Computed values

At the r2SCAN+rVV10 level, the NiTi (010) surface in Pnma, No. 62 (d_slab = 4.1 Å) shows a work function φ of 4.39 eV.
According to HSE06, a slab cut parallel to the (110) plane of Sc5GeS4 (~12 Å thick ({210} of the parent cubic lattice), outermost Sc replaced by Y) has a work function φ of 2.06 eV.
According to LAK, BaTa2O6 in P-31m has a calculated largest spacing between adjacent energy levels near the Fermi level of 5.052 eV and a calculated E_gap (HOMO-LUMO) of 5.052 eV. Experiment gives BaTa2O6 (orthorhombic) a band gap of 4.1 eV.
At the HSE06 level, the Rb2PdSSe (100) surface in Imm2, No. 44 (d_slab = 3.7 Å) shows a calculated band gap E_g of 1.50 eV.
According to optB88-vdW, a neutral Sr-on-Ag antisite (site 3 of 3) in SrAg6As2 in P4/mmm (36-atom cell, from the pure elements) (remark: doubtful: it includes the strain energy of another functional's geometry) has a defect formation enthalpy ΔH_f of -0.43 eV.
At the HSE06 level, the (110) surface of Cu2HgGeSe2Te2 in Fmm2 (6.0 Å film) shows a valence band maximum below the vacuum level of 5.66 eV.
According to r2SCAN, Y at the Ti position (13-fold site) in Ti2Fe3As2 in R3m, No. 160 (dopant: Y, 25%) (remark: doubtful: the moment doesn't fit the electron count, so bands are partly filled on this k-mesh) has a total magnetization of the cell of 8.562 Bohr magnetons and a maximum spin magnetic moment on a single atom of 2.643 Bohr magnetons.
According to PBEsol, Hf substituting for Ta in TaZn2Al5 in C2/m (1 in 4) has a mean density of states in a window of roughly ±0.4 eV centred on E_F of 0.365 states/eV per atom.
At the r2SCAN level, a neutral Ba vacancy in BaCu2InS4 in I-42m, No. 121 (32-atom host supercell) shows a mean outward relaxation of the nearest neighbours around the defect of -0.007 Å and a displacement d_max of the most displaced host atom of 0.113 Å.
At the HISS level, In at the Tl position (site 1 of 2) in FrTl3I4 in Cmmm, No. 65 (1 out of 12) shows a calculated largest spacing between adjacent energy levels near the Fermi level of 2.880 eV and a calculated E_gap (HOMO-LUMO) of 2.880 eV.
At the HSE06 level, Co5Al in P-62m (remark: doubtful: the cells may be in different spin or electronic states, so their differences needn't come from the stated change) shows a mean density of states in a window of roughly ±0.2 eV centred on E_F of 0.288 states/eV per atom, a spin polarisation in the vicinity of the Fermi level of -28.75 % and a maximum spin magnetic moment on a single atom of 1.935 Bohr magnetons.
At the mBEEF level, the RuGeSi (001) surface in P4/nmm, No. 129 (d_slab = 5.4 Å) shows a work function φ of 5.12 eV.
At the PBEsol+DMFT level, C at the B position in molybdenum iron boride in P4/mbm, No. 127 (1 out of 12) shows a largest long-lived d-shell local moment in the paramagnetic state of 1.593 Bohr magnetons and a max. d-shell μ_inst of 2.194 Bohr magnetons.
At the r2SCAN level, Ni3AgAl4 in P4/mmm, No. 123 shows a cell parameter a of 2.880 Å and a lattice parameter c of 12.37 Å.
According to r2SCAN, Ga at the Al position in VAl12 in Im-3, No. 204 (1 out of 24) has a cell parameter a of 7.524 Å, a mean distance between the dopant and its 11 nearest neighbours of 2.810 Å and a lattice volume change on a per-atom basis of -0.039 %.
According to PBEsol+DMFT, a neutral Sn-on-Fe antisite in MnFe2Sn in R-3m, No. 166 (32-atom host supercell) has a largest long-lived d-shell local moment in the paramagnetic state of 3.069 Bohr magnetons and a max. d-shell μ_inst of 3.322 Bohr magnetons.
According to PBEsol, Ga at the Si position (site 2 of 2) in ScSi2NbO8 in I-4, No. 82 (1 out of 4) has an energy of substitution of 4.47 eV.
According to PBEsol, a neutral Pd-on-Ca antisite in Ca2MnPd9 in P4/mmm, No. 123 (24-atom host supercell) has a mean density of states in a window of roughly ±0.4 eV centred on E_F of 0.935 states/eV per atom, a spin polarisation in the vicinity of the Fermi level of 1.04 %, a total magnetization of the cell of 9.549 Bohr magnetons and a maximum spin magnetic moment on a single atom of 3.978 Bohr magnetons.
At the r2SCAN level, Ag at the Ti position in HfGa2-type TiAl2 (1 out of 8) shows a cell parameter a of 3.956 Å, a lattice parameter c of 24.25 Å, a mean distance between the dopant and its 12 nearest neighbours of 2.839 Å and a lattice volume change on a per-atom basis of 0.662 %.
At the rMS-RPBEl level, a slab cut parallel to the (001) plane of CrAl12 (ca. 8 Å thick) (remark: doubtful) shows a work function φ of 3.88 eV.
According to PBEsol+DMFT, a (010) film of TaIr2 (about 12 Å thick, with Rh for the outermost Ir) has a largest long-lived d-shell local moment in the paramagnetic state of 0.056 Bohr magnetons, a max. d-shell μ_inst of 1.220 Bohr magnetons and a quasiparticle mass renormalisation of 1.029.
At the LDA level, the (100) surface of TaNb3C2 in Pmn21 (9.2 Å film) shows a mean density of states in a window of roughly ±0.2 eV centred on E_F of 0.577 states/eV per atom.
According to PBEsol, the thallium hexafluorogermanate (110) surface in Fm-3m, No. 225 (d_slab = 6.0 Å) has a valence band maximum below the vacuum level of 7.87 eV.
At the BEEF-vdW level, Mo at the Zr position in LaZrN2 in R-3m, No. 166 (1 out of 7) shows a mean density of states in a window of roughly ±0.4 eV centred on E_F of 0.298 states/eV per atom.